First-principles data

| formula | space group | system | theory | remark | work function [eV] |
|---|---|---|---|---|---|
| IrCuAl₂(110) surface | #67 | 8.7 Å slab | rev-vdW-DF2 | - | 5.04 |
| NbMoSe₄ | #8 | freestanding sheet, 3-layer | DFT (LDA) | - | 5.82 |
| CuIn₂(010) surface | #12 | 7.1 Å slab | DFT (LDA) | - | 4.37 |
| WSeTe | - | neutral W vacancy in a sheet, 36-atom cell | DFT-PBE | doubtful | 4.81 |
| TiTaC₂(112̄0) surface | #166 | 7.7 Å slab | DFT-PBEsol | - | 4.01 |
| PtPdTe₄(001) surface | #14 | 10.0 Å slab | DFT-PBE | - | 3.98 |
| CuCrBr₄ | #10 | freestanding sheet, 1 monolayer | rVV10 | - | 5.17 |
| CdZnO₂(110) surface | #123 | 9.1 Å slab | DFT-PBEsol | - | 4.76 |